DFT results

According to r2SCAN, hexagonal Al1 Sr3 Zn5 (space group P6̄2m) has a calculated band gap of 0.00 eV.

According to r²SCAN+rVV10, monoclinic As1 Br1 Cu2 O4 (space group P2₁/m) has a calculated band gap of 0.53 eV.

According to r2SCAN, tetragonal Co1 Eu1 O2 (space group P4/mmm) has a calculated band gap of 0.00 eV.

At the HSE06 level, trigonal Cd3 Se4 Tl2 (space group P3̄m1) shows a calculated band gap of 1.08 eV.